| Compound | Case | Method | Remark | Result |
|---|---|---|---|---|
| SiO2(101) (α-cristobalite, single SiOH: 4.9 nm⁻²) | surface O atom (bonded to H and Si, and to Mo of the adsorbate; donating an H bond to O; 0.2 Å below the adsorbate-free surface's top heavy atom) beside the adsorbed product of the step O-MoCl4* + iPrOH → O-MoCl3(OiPr)* + HCl (earlier: MoCl5 binds at O-H and loses Cl as HCl), at a coverage of 0.61/nm² | r2SCAN+rVV10 | the product may have lower forms | oxygen–hydrogen bond length 0.98 Å; oxygen–silicon bond length 1.67 Å; O–Mo bond length to the adsorbate 2.34 Å; hydrogen-bond distance from the donated H to the O acceptor 1.94 Å |
| hydroxylated α-Al2O3(0001) (15.3 bridging OH/nm²) | surface O atom (bonded to H and 2 Al, and to B of the adsorbate; donating 2 H bonds to O; 0.1 Å above the adsorbate-free surface's top heavy atom) beside intact adsorbed BH3, at a coverage of 0.73/nm² | r2SCAN+rVV10 | - | oxygen–hydrogen bond length 0.99 Å; O-Al bond length (min) 1.90 Å; maximum bond distance r_max(O–Al) 2.11 Å; O–B bond length to the adsorbate 1.58 Å; d_min(H···O) as H-bond donor 1.98 Å |
| OH-terminated amorphous HfO2 (6.7 OH nm⁻²) | O atom (bonded to H and C; donating an H bond to O) of intact adsorbed EtCOOH, at a coverage of 0.84/nm² | r2SCAN+rVV10 | one small patch, and a learned potential made the glass | oxygen–hydrogen bond length 1.03 Å; oxygen–carbon bond length 1.31 Å; hydrogen-bond distance from the donated H to the O acceptor 1.57 Å; height above the topmost non-hydrogen atom of the adsorbate-free surface -1.2 Å |
| OH-terminated amorphous InGaZnO4 (6.9 OH nm⁻²) | O atom (in F4HOW; bonded to H and W, and to Ga of the surface) of the adsorbed product of the step O-WF5* + H2O → O-WF4(OH)* + HF (earlier: WF6 binds at O-H and loses F as HF), at a coverage of 0.86/nm² | r2SCAN+rVV10 | one small patch, and a learned potential made the glass; the surface is metastable, as it has a lower form; the product may have lower forms | oxygen–hydrogen bond length 0.96 Å; oxygen–tungsten bond length 2.10 Å; bond length between adsorbate O and surface Ga 1.93 Å; height above the topmost non-hydrogen atom of the adsorbate-free surface 0.5 Å |
| OH- and H-passivated Si(100)-2×1 (one of each per dimer, OH lining one side of the row and H the other) | surface O atom (bonded to H and Si, and to Ta of the adsorbate; 0.1 Å above the adsorbate-free surface's top heavy atom) beside intact adsorbed Ta(NMe2)5, at a coverage of 0.85/nm² | r2SCAN+rVV10 | - | oxygen–hydrogen bond length 0.97 Å; oxygen–silicon bond length 1.69 Å; O–Ta bond length to the adsorbate 2.55 Å |